Task: estimate the M06-SX result for trigonal In3GaAl2N6 (space group P3m1, trigonal).
Answer: calculated minimum vertical band gap 1.866 eV